We ran GGA-PBEsol on BaInSnH (#156) and found that its bulk elastic modulus is 38 GPa. We ran rev-vdW-DF2 on the (0001) facet of TaIr3 (#166) (4.5 Å film) (remark: doubtful: it includes the strain energy of another functional's geometry) and found that its surface energy γ is 2.91 J/m^2.